Computed values

Task: estimate the PBE-1/2 result for BeIn2At4 [Fd-3m].
Answer: Eg (PBE-1/2) 1.73 eV

Task: estimate the PBE-1/2 result for ZnAl3TiN5 [P63mc].
Answer: Eg (PBE-1/2) 2.29 eV